First-principles data

## monoclinic NaP$_{4}$N$_{7}$ (C2/c)
HSE06 results
calculated band gap: 5.7 eV

## monoclinic WThLi$_{2}$N$_{4}$ (Pc)
r2SCAN results
ε$_{inf}$: 5.80
minimum optical phonon frequency at q = 0: 53 cm⁻¹
highest zone-centre vibrational frequency including the LO shift: 893 cm⁻¹
mean polar phonon frequency: 196 cm⁻¹

## LiInSeS (P3m1)
r2SCAN results
K$_{0}$: 49 GPa

## Heusler AlTaNi$_{2}$
r²SCAN+rVV10 results
mass density: 10.41 g cm⁻³
formation energy with respect to competing phases: 12 meV per atom
cohesive energy per atom: 5.95 eV atom⁻¹
D(E$_{F}$): 0.51 per eV per atom

## tetragonal WSiO$_{4}$ (I4$_{1}$/amd)
r²SCAN+U results
net magnetization: 0.0 μB per atom

## Y4AlS3 (Pm-3m), (100) surface
r2SCAN results
specific surface energy: 0.7 J m⁻²

## cubic VAuO$_{3}$ (Pm$\bar{3}$m)
r2SCAN results
r.m.s. velocity on the Fermi surface: 2.11 10⁵ m/s
plasma frequency for light polarized along a: 1.43 eV
plasma energy along the b direction: 1.43 eV
ω$_{p}$ (E ∥ c): 1.43 eV

## Mn3As (I-4)
r2SCAN results
E$_{form}$: -0.2 eV atom⁻¹

## rhombohedral RhRu$_{3}$Sb$_{9}$Te$_{3}$ (R3)
r2SCAN results
K$_{0}$: 98 GPa

## monoclinic CuNa$_{2}$AsS$_{4}$ (C2)
r2SCAN results
net magnetization: 0.0 μB per atom

## orthorhombic ordered In$_{0.2}$Al$_{0.8}$N (Cmc2$_{1}$)
HSE06 results
E$_{form}$: -1.2 eV atom⁻¹

## tetragonal Zn$_{2}$SiO$_{4}$ (I$\bar{4}$2m)
r2SCAN results
largest squared coupling factor of the longitudinal thickness mode: 2.7 %
piezoelectric charge coefficient d$_{33}$ along the direction of its maximum: 5.2 pC/N
highest longitudinal piezoelectric stress constant: 0.54 C/m²
maximum effective transverse piezoelectric coefficient e$_{31}$,f: 0.56 C/m²
highest longitudinal piezoelectric g constant: 84.0 mV m/N
(e$_{31}$,f²/ε)_max: 5.2 GPa

## orthorhombic VTi$_{2}$B$_{3}$ (Cmcm)
r2SCAN results
shear modulus of elasticity: 208 GPa
Young's modulus: 481 GPa

## Hf2CoRhSb2 (I-42d)
r2SCAN results
mass density: 10.87 g cm⁻³
formation energy with respect to competing phases: 13 meV per atom
cohesive energy per atom: 5.53 eV atom⁻¹

## orthorhombic Bi$_{2}$Ca$_{11}$O$_{11}$ (Pmna)
r2SCAN results
lowest of the three principal plasma energies: 0.00 eV
ratio of the second-largest to the largest principal plasma energy: 0.61
solar absorptance α$_{s}$ (flat surface): 61 %
visible light transmittance of a film 10 nm thick: 73 %
plasmonic figure of merit −ε′/ε″ at 633 nm: 0.00
633 nm reflectivity: 46 %

## monoclinic InCdHgAgS$_{4}$ (Pc)
r²SCAN+rVV10 results
volume per atom: 25 Å3/atom